When titanium(IV) sulfide (P-3m1) ((0001) plane strained biaxially by +1.5%) is calculated with DFT (PBEsol) (remark: doubtful), the density of electronic states g(E) within roughly 0.2 eV on either side of the Fermi level is 0.173 states/eV per atom.
When ScZrRu₃Ni₃ (P-4m2) (+1.6% uniaxial deformation along [110]) is calculated with vdW-DF-cx, the density of electronic states g(E) within roughly 0.2 eV on either side of the Fermi level is 0.987 states/eV per atom.
We ran DFT (PBEsol) on Ga₂TeSe (R-3m) ((11-20) plane strained biaxially by -1%) (remark: doubtful: the k-mesh, or the interpolation on it, may be too coarse) and found that its density of electronic states g(E) within roughly 0.2 eV on either side of the Fermi level is 0.393 states/eV per atom.
When Fe₂PtPd₅ (P4/mmm) is calculated with DFT (PBEsol) (remark: doubtful), the density of electronic states g(E) within roughly 0.2 eV on either side of the Fermi level is 0.973 states/eV per atom.
We ran rev-vdW-DF2 on ReSTe (R3m) (-1% biaxial strain in the (0001) plane) and found that its density of electronic states g(E) within roughly 0.2 eV on either side of the Fermi level is 0.783 states/eV per atom and its Fermi-surface average of v_F is 3.032 10⁵ m/s.
We ran DFT (PBE) on V₂SeS (Pmmn) ((010) plane strained biaxially by +1.6%) and found that its density of electronic states g(E) within roughly 0.2 eV on either side of the Fermi level is 0.872 states/eV per atom.
When GeSiBi₂Cl₂ (Pmm2) is calculated with r2SCAN+rVV10 (remark: doubtful), the density of electronic states g(E) within roughly 0.2 eV on either side of the Fermi level is 0.298 states/eV per atom.
Experimentally, Pd (Fm-3m) has a shear modulus of 43 GPa (polycrystal), a Young's modulus of 123 GPa (polycrystal, 293 K), a C11 of 222.13 GPa (single crystal, 293 K, ultrasonic) and a C12 of 173 GPa (single crystal, 298 K). We ran DFT-LDA on Pd (Fm-3m) and found that its density of electronic states g(E) within roughly 0.2 eV on either side of the Fermi level is 2.082 states/eV per atom, its Fermi-surface average of v_F is 3.066 10⁵ m/s, its Hill shear modulus is 60.97 GPa, its Young's modulus E in the Hill approximation is 168.1 GPa, its C11 is 274.9 GPa and its C12 is 207.7 GPa.
We ran DFT (PBEsol) on WNb₃Mo₂C₃ (P3m1) and found that its density of electronic states g(E) within roughly 0.2 eV on either side of the Fermi level is 0.375 states/eV per atom.
We ran DFT (PBE) on VGa₃ (Pm-3n) (remark: not the ground state) and found that its density of electronic states g(E) within roughly 0.2 eV on either side of the Fermi level is 1.268 states/eV per atom, its spin polarization P close to the Fermi level is 34.08 % and its largest single-site spin moment (m_max) is 1.256 Bohr magnetons.
We ran optB88-vdW on NbWS₄ (Cm) and found that its density of electronic states g(E) within roughly 0.2 eV on either side of the Fermi level is 0.494 states/eV per atom.
We ran DFT-LDA on Fe₂SbTe (P-6m2) and found that its density of electronic states g(E) within roughly 0.2 eV on either side of the Fermi level is 0.839 states/eV per atom, its Fermi-surface average of v_F is 3.258 10⁵ m/s, its spin polarization P close to the Fermi level is -21.38 % and its largest single-site spin moment (m_max) is 1.217 Bohr magnetons.
When SrHfSb₆ (Cm) is calculated with LAK, the density of electronic states g(E) within roughly 0.2 eV on either side of the Fermi level is 0.436 states/eV per atom.
When TaNbV3Mn (R3m) (-2% biaxial strain in the (0001) plane) is calculated with DFT (PBEsol), the density of electronic states g(E) within roughly 0.2 eV on either side of the Fermi level is 0.500 states/eV per atom.
We ran r2SCAN meta-GGA on Ti2TaPd3Si3 (Amm2) (+3% shear strain between [010] and [100]) and found that its density of electronic states g(E) within roughly 0.2 eV on either side of the Fermi level is 0.443 states/eV per atom, its energy relative to the unstrained structure is 5.181 meV/atom and its tangential stress is 3.720 GPa.
When Ag₃Pt (Pm-3m) is calculated with revPBE (remark: doubtful), the density of electronic states g(E) within roughly 0.2 eV on either side of the Fermi level is 0.283 states/eV per atom.
When La₂Au₄AgGa (R-3m) is calculated with PW91, the density of electronic states g(E) within roughly 0.2 eV on either side of the Fermi level is 0.525 states/eV per atom.
We ran r2SCAN meta-GGA on niobium mononitride (P6₃mc) and found that its density of electronic states g(E) within roughly 0.2 eV on either side of the Fermi level is 0.256 states/eV per atom, its Fermi-surface average of v_F is 3.191 10⁵ m/s and its relative energy (rocksalt phase = 0) is 210.7 meV/atom.
When dhcp aluminium (P6₃/mmc) is calculated with rev-vdW-DF2, the density of electronic states g(E) within roughly 0.2 eV on either side of the Fermi level is 0.407 states/eV per atom and the Fermi-surface average of v_F is 13.04 10⁵ m/s.
When Re₃Mn₃Pt₂ (P-6m2) is calculated with DFT-LDA (remark: doubtful), the density of electronic states g(E) within roughly 0.2 eV on either side of the Fermi level is 0.408 states/eV per atom.
We ran DFT (PBEsol) on Sb3N5 (Imm2) (remark: doubtful: it relaxed to a cell whose proportions differ from the given one's by over 8%) and found that its density of electronic states g(E) within roughly 0.2 eV on either side of the Fermi level is 0.171 states/eV per atom.
We ran revPBE+SOC on fluorite-type PtIn₂ and found that its density of electronic states g(E) within roughly 0.2 eV on either side of the Fermi level is 0.396 states/eV per atom and its Fermi-surface average of v_F is 10.52 10⁵ m/s.
When Pt₂Ni₂GeSi₃ (Pm) ((001) plane strained biaxially by +1.6%) is calculated with SCAN, the density of electronic states g(E) within roughly 0.2 eV on either side of the Fermi level is 0.300 states/eV per atom.
When SrNi2As2 (I4/mmm) is calculated with r2SCAN meta-GGA, the density of electronic states g(E) within roughly 0.2 eV on either side of the Fermi level is 0.607 states/eV per atom.
When CoNiGe₂ (Pmc2₁) is calculated with WC, the density of electronic states g(E) within roughly 0.2 eV on either side of the Fermi level is 0.361 states/eV per atom.
When Ti₂CN (R-3m) (+1.5% uniaxial deformation along [1-100]) is calculated with DFT (PBEsol), the density of electronic states g(E) within roughly 0.2 eV on either side of the Fermi level is 0.341 states/eV per atom and the Fermi-surface average of v_F is 5.834 10⁵ m/s.
We ran r2SCAN meta-GGA on ThCr₂B₆ (Immm) (-1% uniaxial deformation along [001]) and found that its density of electronic states g(E) within roughly 0.2 eV on either side of the Fermi level is 0.316 states/eV per atom, its energy relative to the unstrained structure is 1.566 meV/atom and its σ_uniaxial (tensile > 0) is -5.314 GPa.
When C15 HfMo₂ is calculated with TPSS, the density of electronic states g(E) within roughly 0.2 eV on either side of the Fermi level is 0.524 states/eV per atom.
When Zr2CSn MAX phase (P63/mmc) is calculated with SCAN, the density of electronic states g(E) within roughly 0.2 eV on either side of the Fermi level is 0.380 states/eV per atom.
We ran DFT (PBE) on NiPd (P-3m1) (-2.25% uniaxial strain along [1-100]) and found that its density of electronic states g(E) within roughly 0.2 eV on either side of the Fermi level is 1.965 states/eV per atom, its Fermi-surface average of v_F is 2.029 10⁵ m/s, its spin polarization P close to the Fermi level is -74.42 %, its largest single-site spin moment (m_max) is 0.811 Bohr magnetons, its energy relative to the unstrained structure is 3.250 meV/atom and its σ_uniaxial (tensile > 0) is -3.568 GPa.
We ran r2SCAN meta-GGA on Ni₂NF (R3m) and found that its density of electronic states g(E) within roughly 0.2 eV on either side of the Fermi level is 0.734 states/eV per atom, its Fermi-surface average of v_F is 1.916 10⁵ m/s, its spin polarization P close to the Fermi level is -34.59 % and its largest single-site spin moment (m_max) is 0.726 Bohr magnetons.
We ran DFT-LDA on 1T-platinum ditelluride (at 1.5 gigapascals) and found that its density of electronic states g(E) within roughly 0.2 eV on either side of the Fermi level is 0.411 states/eV per atom.